amorphous Al$_{2}$O$_{3}$ with 7.2×10¹⁴ OH/cm², reaction OH* + pyrrole → NC4H4* + H2O, 1.11 nm² cell, gas at 10 Pa | transition-state theory on r²SCAN+rVV10 (remark: this method missed its lab check on sticking probabilities; includes a surface proton's move; one patch of a glass that a learned potential made; other bonds change too; the slab has a lower form) | log10 of the net rate per site in s⁻¹, ignoring competing reactions (150 °C) -8.6 | log10 of the net rate per site in s⁻¹, ignoring competing reactions (250 °C) -6.3 | log10 of the net rate per site in s⁻¹, ignoring competing reactions (350 °C) -4.8 | log10 of the net rate per site in s⁻¹, ignoring competing reactions (450 °C) -3.7
amorphous SiO$_{2}$ with 4.1×10¹⁴ OH/cm², reaction O-H* + Hf(NMe2)4 → O-Hf(NMe2)3* + HNMe2 (Hf(NMe2)4 = tetrakis(dimethylamido)hafnium) at a full inhibitor layer of trimethoxy(propyl)silane (bound by Si(nPr)(OMe)3 + H* → SiC5H13O2* + CH4O; 2.8 per nm²), 1.45 nm² cell, gas at 10 Pa | transition-state theory on HSE06-D3(BJ)//r²SCAN+rVV10 (remark: not checked against measurements; from a constrained structure, not a true saddle; one patch of a glass that a learned potential made; the slab has a lower form; with estimated vibrations) | log10 of the net rate per site in s⁻¹, ignoring competing reactions (150 °C) -29.7 | log10 of the net rate per site in s⁻¹, ignoring competing reactions (250 °C) -25.1 | log10 of the net rate per site in s⁻¹, ignoring competing reactions (350 °C) -21.9
pristine W(110), reaction Mo(NtBu)2(NMe2)2 → Mo(NtBu)2(NMe2)* + NMe2* (Mo(NtBu)2(NMe2)2 = bis(tert-butylimido)bis(dimethylamido)molybdenum) at a full inhibitor layer of ethanol (bound by EtOH → C2H5O* + ½ H2; 6.7 per nm²), 1.48 nm² cell, gas at 10 Pa | transition-state theory on rev-vdW-DF2//r²SCAN+rVV10 (remark: not checked against measurements; a higher saddle may lie on the way; a product has no bond to the surface, and might desorb; an unconfirmed saddle; the inhibitors move aside, over an unknown barrier; with estimated vibrations) | log10 of the net rate per site in s⁻¹, ignoring competing reactions (150 °C) -49.5 | log10 of the net rate per site in s⁻¹, ignoring competing reactions (250 °C) -41.3 | log10 of the net rate per site in s⁻¹, ignoring competing reactions (350 °C) -35.7
amorphous HfO$_{2}$ with 6.7×10¹⁴ OH/cm², reaction Si(nBu)(OH)3 → Si(nBu)(OH)2* + OH* (Si(nBu)(OH)3 = butyltrihydroxysilane), 1.19 nm² cell, gas at 10 Pa | transition-state theory on HSE06-D3(BJ)//r²SCAN+rVV10 (remark: r2SCAN+rVV10 missed its lab check on sticking probabilities; one patch of a glass that a learned potential made; other bonds change too; the product can fall back, so it assumes a further step that takes 1 s; with estimated vibrations) | log10 of the net rate per site in s⁻¹, ignoring competing reactions (150 °C) -8.7 | log10 of the net rate per site in s⁻¹, ignoring competing reactions (250 °C) -7.0 | log10 of the net rate per site in s⁻¹, ignoring competing reactions (350 °C) -6.7 | log10 of the net rate per site in s⁻¹, ignoring competing reactions (450 °C) -7.9